DFT results

- reaction MoO2(acac)2* → MoO(acac)2* + O* on Mo(321), acac: acetylacetonate: r2SCAN+rVV10//rev-vdW-DF2 (remark: the same calculation in rev-vdW-DF2 missed its lab check; the barrier may be far too high, as the path may not begin at the reactant's lowest pose) activation barrier from the adsorbed reactant 0.76 eV, energy of the transition state relative to the gas-phase reactant -7.25 eV
- gas-phase reaction CuCp(PH3) → CuCp + PH3: a collision-limit estimate on ωB97M-V//PBE0-D3(BJ) (remark: not checked against measurements) log10 of an upper bound on the high-pressure rate constant in s⁻¹ (200 °C) -0.5, log10 of an upper bound on the high-pressure rate constant in s⁻¹ (300 °C) 2.6, log10 of an upper bound on the high-pressure rate constant in s⁻¹ (400 °C) 4.8
- 4H-CSi (P63mc, no. 186), F–B defect pair (F_C–B_Si), 4H polytype, charge +1, spin 1/2, on the hexagonal site of Si and the quasi-cubic site of C, about C1 symmetry, nucleus: C with 4 Si at 1.88 to 1.89 Å, 4.59 Å from the atom with the most spin: r2SCAN on HSE06 geometries (remark: this charge is never the stable one) net spin on the atom (in its Voronoi cell) 0.015 electrons
- OH-functionalized amorphous SiO2 (4.1 groups/nm²), reaction (O)2Zr(NMe2)2* + H2O → (O)2Zr(NMe2)(OH)* + HNMe2 (co-reactant's ligand exchange; following O-H* + Zr(NMe2)4 → O-Zr(NMe2)3* + HNMe2 and then O-H* + O-Zr(NMe2)3* → (O)2Zr(NMe2)2* + HNMe2; the grafted Zr is bonded to two O and one OH of the surface), periodic cell with a 1.45 nm² cross section: HSE06-D3(BJ)//r2SCAN+rVV10 (remark: not checked against measurements; one patch of a glass that a learned potential made) reaction energy (from the separated reactants to the separated products) -0.52 eV, reaction energy (from the separated reactants to the separated products, at the best site found) -0.60 eV, reaction energy (from the separated reactants to the adsorbed products, before desorption) -1.65 eV, desorption energy of the gaseous product 1.13 eV
- amorphous Ga2O3, Ga atom (bonded to 4 O; 3.28 Å from the defect) at interstitial H (charge -1; as H on metal; nearest metals Ga at 1.6 Å, Ga at 1.8 Å, Ga at 2.8 Å, Ga at 2.9 Å and Ga at 3.0 Å): DFT-r2SCAN (remark: such values missed their lab check; a learned potential made the glass; usually not the lowest form at this charge) quadrupole coupling C_Q of ⁷¹Ga -14.4 MHz, field-gradient asymmetry η 0.64
- InSb (F-43m) with S on 3.12% of the Sb sites (4.5×10²⁰ cm⁻³), periodic array of neutral dopants, at the undoped r2SCAN+rVV10 lattice, no spin-orbit coupling: HSE06 on r2SCAN geometries (remark: this method missed its lab check) rise of the absorption edge (undoped host with as many electrons in rigid bands) 1.046 eV, optical effective mass (undoped host with as many electrons in rigid bands) 0.177 m_e, unscreened plasma energy (undoped host with as many electrons in rigid bands) 1.87 eV
- HfO2 on InGa3Zn2O8 (both amorphous), added N atom (bonded to 1 Ga at 1.87 Å and 2 Hf at 1.98 to 2.06 Å; 0.8 Å into the amorphous HfO2 from the interface) at an O vacancy with 2 N in place of 2 O beside it (charge 0; 0.2 Å into the amorphous InGa3Zn2O8 from the interface) in a stack: HSE06 ΔSCF (remark: atoms' shifts narrowly missed their lab check; one small model of the interface; includes a wider rearrangement of the stack; atoms move off their sites) core-level N 1s binding energy (on a scale that puts the mean O 1s line of the amorphous HfO2 at 531 eV, calibrated to one measured line of each element) 396.58 eV
- Ir (Fm-3m, no. 225), cleavage along a (111) plane doped with Ta at Ir sites, Ta areal density 3.91 nm⁻², i.e. 1 per 4 in-plane primitive cells, uncharged cell, interlayer spacing 2.22 Å at the cut: r2SCAN+rVV10 on r2SCAN geometries (remark: not checked against measurements) change in the rigid work of separation per Ta atom (from the pure crystal's) 0.47 eV, peak traction (in rigid separation, estimated at r2SCAN's peak opening) 46.0 GPa, relative change in the peak traction (from the pure crystal's, estimated at r2SCAN's peak opening) 2.0 %
- initially clean GaAs(110) after adsorption of 17.7 Cl atoms per nm², removal of one surface atom as AsCl3(g), lateral cell area of 1.35 nm²: HSE06//r2SCAN+rVV10 (remark: not checked against measurements; a rebuilt layer, which a real surface needn't reach; an upper bound) removal energy (at the easiest site found, with any ligands taken from the surface) -0.08 eV
- outward diffusion of nitrogen at the ferromagnetic Ni(111) surface, weakest-bound N_ads of 2 per cell (4.2 atoms nm⁻²), starting 2.15–4.3 Å below the surface and ending in the first 2.15 Å below it, both at minimum-energy sites, coadsorbates staying on the surface: rev-vdW-DF2 + harmonic transition-state theory (remark: not checked against measurements) log10 of the rate constant in s⁻¹ (200 °C) -5.1, log10 of the rate constant in s⁻¹ (300 °C) -2.0, log10 of the rate constant in s⁻¹ (400 °C) 0.3
- bare (0001) β-Si3N4, C atom (in C6H14NSi; bonded to 2 H and C, and to Si of the surface; C-C 1.58 Å, C-surface Si 1.88 Å) of reacted SiH3(NiPr2) (split into C6H14NSi (on N and Si), H (on Si) and 2 × H (on N)), surface coverage 0.67 nm⁻²: PBEsol ΔSCF on r2SCAN+rVV10 geometries (remark: its lab check passed, but had no case like this; the surface is metastable, as it has a lower form; other products may be lower) core-level C 1s binding energy (from the vacuum level of the adsorbate-free surface, calibrated to one measured line) 289.81 eV
- AlN(10-10) with one NH2 on each surface Al atom and one H on each surface N atom, surface N atom (bonded to 2 H and Al, and to Zr of the adsorbate; 0.1 Å above the adsorbate-free surface's top heavy atom; one of 2 alike) beside intact adsorbed ZrCl4, surface coverage 1.08 nm⁻²: r2SCAN ΔSCF on r2SCAN+rVV10 geometries (remark: its lab check passed, but had no case like this) core-level N 1s binding energy (from the vacuum level of the adsorbate-free surface, calibrated to one measured line) 402.62 eV, core-level N 1s binding-energy shift (relative to the substrate's own line) 1.75 eV, initial-state part of the N 1s shift (relative to the substrate's own line) 0.87 eV, final-state (screening) part of the N 1s shift (relative to the substrate's own line) 0.88 eV